* AgCuLa2 (Fm-3m): BEEF-vdW formation energy -0.21 eV per atom
* La2Zn (Cmcm): HSE06 calculated band gap 0.00 eV
* Ca2CsKP2 (P4mm): TASK mean electron effective mass 0.93 electron masses
* Ag2GeHgSe4 (I-42m): HSE06 formation energy -0.30 eV per atom
* Zr3Ti3Sn2Si (P-62m): PBEsol volume 19.3 Å³ per atom
* HfZrAu2 (P4mm): MACE-MPA-0 (machine-learned potential) lowest optical phonon at the zone centre (negative if imaginary) 89.10 cm⁻¹
* Al2PZr6 (P-62m): PBEsol resistivity at 300 K 68.4 μΩ cm
* AlZn3 (C2/m), (010) in-plane biaxial strain of +2%, no out-of-plane cell relaxation: r²SCAN (remark: doubtful) energy relative to the unstrained cell 7.810 meV/atom